## near-surface H migration away from the bulk at stepped Ru(10-15), weakest-bound of 10 H adatoms per supercell (9.9 atoms/nm²), from its preferred site 2.15 to 4.3 Å below the surface to its preferred subsurface site in the top 2.15 Å, others still adsorbed
BEEF-vdW on rescaled rev-vdW-DF2 geometries results
remark: not checked against measurements
effective barrier for the overall process, ZPE not included: 0.67 eV

## aminated monoclinic HfO2(001), with 3.8 bridging NH2 and 3.8 bridging OH per nm², reaction N-H* + HfCl4 → N-HfCl3* + HCl (first ligand exchange), 1.06 nm² supercell
r²SCAN+rVV10 results
remark: this method missed its lab check on barriers; other bonds change too; the path ends above the lowest product, and the step's own rise may be far lower
overall energy barrier including desorption (largest rise from any state to a later one): 2.16 eV

## alpha-cristobalite SiO2 (101) surface, single silanol coverage 4.9 /nm², reaction O-Zr(NMe2)3* + OH → O-Zr(NMe2)2(NMeCH2)* + H2O (hydrogen abstraction by a radical; following O-H* + Zr(NMe2)4 → O-Zr(NMe2)3* + HNMe2; the grafted Zr is bonded to one O and one OH of the surface), 1.63 nm² supercell
rev-vdW-DF2//r²SCAN+rVV10 results
remark: not checked against measurements; no saddle was found; the starting surface has a lower form
overall energy barrier including desorption (largest rise from any state to a later one): 0.19 eV

## hydroxylated α-Al2O3(1-102) with surface densities of 4.1 nm⁻² terminal OH and 4.1 nm⁻² bridging OH, etch step *Al + *OH + HI(g) → *Al-I + H2O(g) (HI turning OH into H2O), cell area 1.22 nm²
r²SCAN+rVV10 results
remark: not checked against measurements; a better way to the gas may need less; no saddle was found
overall energy barrier (largest increase from any state to a subsequent one, including desorption): 1.53 eV